Calculated properties

r²SCAN gives CrTaO₄ (P4̄2₁m, #113) a magnetic moment per atom of 0.00 μB/atom.